According to r²SCAN, GaInN<sub>3</sub>Sc in P3m1 has a lattice parameter a of 3.414 angstrom and a lattice constant c of 16.38 angstrom.
At the r²SCAN level, the point defect Zn<sub>Ga</sub> (site 2 of 2) in ordered Ga<sub>0.5</sub>Al<sub>0.5</sub>Sb in R3m (1 in 8) shows a lattice parameter a of 4.342 angstrom, a lattice constant c of 42.74 angstrom, a mean dopant–neighbour distance over the 4 closest atoms of 2.624 angstrom and a volumetric strain based on volume per atom of -0.278 %.
At the HSE level, the point defect H<sub>O</sub> in spinel magnesium orthosilicate (1 in 32) shows a lattice parameter a of 8.096 angstrom, an avg. dopant–NN distance of 1.495 angstrom and a volumetric strain based on volume per atom of 1.345 %.
According to r²SCAN, ordered W<sub>0.75</sub>Mo<sub>0.25</sub>C in P-6m2 has a lattice parameter a of 2.912 angstrom and a lattice constant c of 11.33 angstrom.
At the HSE level, KLa<sub>2</sub>O<sub>6</sub>Ta in R3 shows a lattice parameter a of 6.078 angstrom and a lattice constant c of 14.47 angstrom.
At the GGA-PBEsol level, Br substituting for F in RbCl2F in Cm (1 in 9) shows a lattice parameter a of 8.615 angstrom, a b-axis length of 4.655 angstrom, a lattice constant c of 6.549 angstrom and an avg. dopant–NN distance of 2.400 angstrom.
At the r²SCAN level, AlCNb<sub>2</sub> MAX phase in P6<sub>3</sub>/mmc shows a lattice parameter a of 3.104 angstrom and a lattice constant c of 13.94 angstrom. In the lab, it shows a = 3.1, c = 13.8 Å (MAX phase).
At the r²SCAN level, Cd<sub>6</sub>Hg<sub>12</sub>I<sub>2</sub>Te<sub>19</sub>Zn<sub>3</sub> in Cm (close pair) shows a lattice parameter a of 8.040 angstrom, a b-axis length of 14.12 angstrom, a lattice constant c of 26.41 angstrom and a shortest I···I pair distance d<sub>min</sub> of 4.308 angstrom.